Pd2TiIn (space group P63/mmc) by r2SCAN → electrons per atom (filled shells, Pd 4d) 9.2, band centre from the Fermi level (filled shells, Pd 4d) -3.73 eV, electrons per atom (filled shells, Ti 3d) 2.7, band centre from the Fermi level (filled shells, Ti 3d) -2.23 eV, electrons per atom (filled shells, In 5s) 1.2, band centre from the Fermi level (filled shells, In 5s) -6.19 eV
La2PuTaN5 (space group Cmc2_1) by r2SCAN → electrons per atom (filled shells, La 5d) 1.3, band centre from the valence band top (filled shells, La 5d) -3.03 eV, electrons per atom (filled shells, La 4f) 0.2, band centre from the valence band top (filled shells, La 4f) -2.29 eV, electrons per atom (filled shells, Pu 6d) 1.6, band centre from the valence band top (filled shells, Pu 6d) -3.21 eV
Ca4PtBiO (space group I4mm) by r2SCAN+rVV10 → electrons per atom (filled shells, Pt 5d) 9.6, band centre from the Fermi level (filled shells, Pt 5d) -2.81 eV, electrons per atom (filled shells, Bi 6s) 1.8, band centre from the Fermi level (filled shells, Bi 6s) -10.87 eV, electrons per atom (filled shells, Bi 6p) 4.9, band centre from the Fermi level (filled shells, Bi 6p) -2.23 eV
SrCuGaAl (space group R3m) by r2SCAN → electrons per atom (filled shells, Al 3p) 2.6, band centre from the Fermi level (filled shells, Al 3p) -2.84 eV